DFT results

We ran HSE06-D3(BJ)//r²SCAN+rVV10 on the reaction Zn-O-H* + Sn(NMe2)4 → Zn-O-Sn(NMe2)3* + HNMe2 (next cycle's ligand exchange; following O-H* + ZnMe2 → O-ZnMe* + CH4 and then O-ZnMe* + H2O → O-Zn(OH)* + CH4; the grafted Zn is bonded to one O and one OH of the surface) on α-cristobalite SiO₂(101) with a single-silanol surface concentration of 4.9 × 10¹⁴ cm⁻² (simulation cell of area 1.63 nm²) (remark: not checked against measurements) and found that its energy change on reactant adsorption (adsorbed minus separated) is -1.82 eV, its ΔE_rxn (separated reactants → separated products) is -1.11 eV, its ΔE from infinitely separated reactants to infinitely separated products for the best of the sites tested is -1.19 eV, its ΔE (separated reactants → adsorbed products, before desorption) is -1.87 eV and its E_des of the gas-phase product is 0.75 eV.

We ran ωB97M-V//r²SCAN+rVV10 on the reaction Ge-H* + AlCl3 → Ge-Cl* + AlHCl2 (ligand's swap with surface hydrogen) on H-passivated Ge(100)-(2×1), each dimer atom bonded to one H (surface supercell of 1.28 nm²) (remark: not checked against measurements) and found that its energy of adsorption before reaction, with negative values for bound states is -0.91 eV, its ΔE_rxn from the separated reactants to the separated products is 0.72 eV, its reaction energy ΔE, separated reactants → adsorbed products (before desorption) is -0.43 eV and its desorption energy of the gas-phase product is 1.15 eV.

When the etch step (*N)2(*NH)SiF + HF(g) → (*N)2SiF2···*NH2 (HF adding across the Si-N back bond (to *NH)) on a-Si₃N₄ slab carrying 4.3 F and 4.3 NH per nm² of surface (Si bound before reaction to one F (1.59 Å) and three N (1.69, 1.80 and 1.84 Å), 1.16 nm² in-plane cell) is calculated with r²SCAN+rVV10 (remark: not checked against measurements; one patch of a glass that a learned potential made; one site of one small amorphous model; the surface is metastable, as it has a lower form), the energy change on adsorption of the intact reactant (negative if bound) is -0.50 eV.

We ran RPBE//r²SCAN+rVV10 on the reaction Ge2H6(g) → Ge2H5* + H* (dissociative adsorption) at two top atoms that face each other across a trough (bare Si and bare Si) on H/Si(110) surface, H-covered everywhere but the reaction site (surface supercell of 1.25 nm²) (remark: not checked against measurements) and found that its energy of adsorption before reaction, with negative values for bound states is 0.24 eV and its overall reaction energy, from the separated reactants to the product is -1.95 eV.

When the ligand transfer F* + HCl → Cl* + HF, which hands Cl to a top Sc atom (originally bonded to 6 F) on hexacoordinate site on the (100) face of ScF₃ (cell area 1.62 nm²) is calculated with rev-vdW-DF2//r²SCAN+rVV10 (remark: not checked against measurements), the energy of adsorption before the reaction step (negative if bound) is -0.24 eV, the ΔE_rxn (separated reactants → separated products) is 0.21 eV, the reaction energy before product desorption, relative to the separated reactants is -0.91 eV, the desorption energy of the volatile product is 1.13 eV and the reaction energy ΔE = E(separated products) − E(separated reactants), lowest-energy surface structure found is 0.13 eV.

When the reaction SiH2(g) → SiH2* (addition to dangling bonds; the Si atom bridges the two sites) at two neighbouring top atoms (bare C and bare C) on otherwise hydrogen-terminated diamond(111) (surface supercell of 0.88 nm²) is calculated with HSE06-D3(BJ)//r²SCAN+rVV10 (remark: not checked against measurements; a structure isn't fully relaxed; its electronic state is in doubt; one of the step's bonds has already formed), the energy of adsorption before reaction, with negative values for bound states is -2.95 eV.

When the reaction SiF4(g) → SiF3* + F* (dissociative adsorption) at the two atoms of one dimer (bare Si and bare Si) on 3C-SiC(001)-2×1 with H on all other surface sites (surface supercell of 1.52 nm²) is calculated with HSE06-D3(BJ)//r²SCAN+rVV10 (remark: not checked against measurements), the energy of adsorption before reaction, with negative values for bound states is -0.37 eV and the overall reaction energy, from the separated reactants to the product is -3.02 eV.

We ran rev-vdW-DF2//r²SCAN+rVV10 on the reaction N-H* + Ti(NMe2)4 → N-Ti(NMe2)3* + HNMe2 (first ligand exchange) on AlN(10-10), with one NH2 on each top Al and one H on each top N (0.93 nm² cell) (remark: not checked against measurements) and found that its energy change on reactant adsorption (adsorbed minus separated) is -0.76 eV and its ΔE from infinitely separated reactants to infinitely separated products for the best of the sites tested is -0.32 eV.

We ran r²SCAN+rVV10 on the reaction AlCl3 → AlCl2* + Cl* (dissociative adsorption) on bare Pt(111) (1.07 nm² cell) (remark: not checked against measurements; its electronic state is in doubt) and found that its energy of adsorption before reaction, with negative values for bound states is -2.12 eV, its overall reaction energy, from the separated reactants to the product is -1.93 eV and its energy of reaction from isolated reactants to product, at the best site identified is -2.14 eV.

We ran rev-vdW-DF2//r²SCAN+rVV10 on the reaction O-H* + SnMe(NMe2)3 → O-SnMe(NMe2)2* + HNMe2 (first ligand exchange) on hydroxylated bixbyite In₂O₃(111), OH_br density = 3.4 nm⁻² (br = bridging) (surface supercell of 1.78 nm²) (remark: not checked against measurements) and found that its energy of adsorption before reaction, with negative values for bound states is -1.23 eV, its ΔE_rxn from the separated reactants to the separated products is -0.87 eV, its E_rxn at the most stable site found (separated products vs. separated reactants) is -1.54 eV, its reaction energy ΔE, separated reactants → adsorbed products (before desorption) is -1.65 eV and its desorption energy of the gas-phase product is 0.78 eV.

We ran RPBE//r²SCAN+rVV10 on the ligand transfer F* + CCl4 → Cl* + CFCl3, which hands Cl to a top Hf atom (originally bonded to 5 F and 3 O) on fluorinated monoclinic HfO2(-111), with 18.3 F per nm² (1.31 nm² cell) (remark: not checked against measurements; the starting site has a lower form; the surface is metastable, as it has a lower form) and found that its energy of adsorption before the reaction step (negative if bound) is 0.26 eV, its reaction energy before product desorption, relative to the separated reactants is 1.80 eV and its reaction energy ΔE = E(separated products) − E(separated reactants), lowest-energy surface structure found is 0.34 eV.

When the reaction GeH4(g) → GeH3* + H* (dissociative adsorption; GeH3 goes to the Ga atom and H to the As atom) at two bonded surface atoms (bare Ga and bare As) on bare GaAs(110) (surface supercell of 1.35 nm²) is calculated with RPBE//r²SCAN+rVV10 (remark: not checked against measurements), the energy of adsorption before reaction, with negative values for bound states is 0.13 eV, the overall reaction energy, from the separated reactants to the product is 0.54 eV and the energy of reaction from isolated reactants to product, at the best site identified is -0.02 eV.

We ran RPBE//r²SCAN+rVV10 on the reaction O-H* + Cu(acac)2 → O-Cu(acac)* + Hacac (first ligand exchange) on hydroxylated (0001) surface of α-Al₂O₃ with a bridging OH density of 15.3 nm⁻² (surface supercell of 1.37 nm²) (remark: not checked against measurements) and found that its energy of adsorption before reaction, with negative values for bound states is 0.49 eV, its ΔE_rxn from the separated reactants to the separated products is 1.16 eV, its E_rxn at the most stable site found (separated products vs. separated reactants) is 0.95 eV, its reaction energy ΔE, separated reactants → adsorbed products (before desorption) is 1.70 eV and its desorption energy of the gas-phase product is -0.54 eV.

When the reaction O-Zr(NMe2)3* + H2O → O-Zr(NMe2)2(OH)* + HNMe2 (co-reactant's ligand exchange; following O-H* + Zr(NMe2)4 → O-Zr(NMe2)3* + HNMe2; the grafted Zr is bonded to two O and one OH of the surface) on hydroxylated monoclinic-phase ZrO₂(001) at 7.5 bridging OH per nm² (simulation cell of area 1.07 nm²) is calculated with HSE06-D3(BJ)//r²SCAN+rVV10 (remark: not checked against measurements), the energy change on reactant adsorption (adsorbed minus separated) is -0.85 eV, the ΔE_rxn (separated reactants → separated products) is -0.36 eV, the ΔE from infinitely separated reactants to infinitely separated products for the best of the sites tested is -0.89 eV, the ΔE (separated reactants → adsorbed products, before desorption) is -1.32 eV and the E_des of the gas-phase product is 0.96 eV.

We ran rev-vdW-DF2//r²SCAN+rVV10 on the reaction O-MoF5* + H2O → O-MoF4(OH)* + HF (co-reactant's ligand exchange; following O-H* + MoF6 → O-MoF5* + HF; the grafted Mo is bonded to one O and one OH of the surface) on amorphous InGaZnO₄ with a surface OH concentration of 6.9 per nm² (surface supercell of 1.16 nm²) (remark: not checked against measurements; one patch of a glass that a learned potential made) and found that its energy of adsorption before reaction, with negative values for bound states is -0.86 eV, its ΔE_rxn from the separated reactants to the separated products is 0.08 eV, its E_rxn at the most stable site found (separated products vs. separated reactants) is -0.07 eV, its reaction energy ΔE, separated reactants → adsorbed products (before desorption) is -0.74 eV and its desorption energy of the gas-phase product is 0.82 eV.

We ran rev-vdW-DF2//r²SCAN+rVV10 on the ligand transfer F* + SnCl4 → Cl* + SnFCl3, which hands Cl to a top In atom (originally bonded to 6 F) on InF₃(011̄2) slab (cell area 1.17 nm²) (remark: not checked against measurements) and found that its energy of adsorption before the reaction step (negative if bound) is -1.20 eV, its ΔE_rxn (separated reactants → separated products) is -0.02 eV, its reaction energy before product desorption, relative to the separated reactants is -0.37 eV and its desorption energy of the volatile product is 0.36 eV.